Sr2TiTaO6 (strontium titanium tantalum oxide) (space group P4/mmm, #123)
functional: MACE-MPA-0 (machine-learned potential)
volume per atom: 12.9 Å³/atom

VMoN2 (space group P-3m1)
functional: LDA
volume per atom: 9.0 Å³/atom

HfMoN2 (hafnium molybdenum nitride) (space group P-3m1, #164)
functional: LDA
volume per atom: 10.5 Å³/atom

Sn2S3Se (space group Cm), at 6 GPa
functional: r2SCAN+D3(BJ)
volume per atom: 21.0 Å³/atom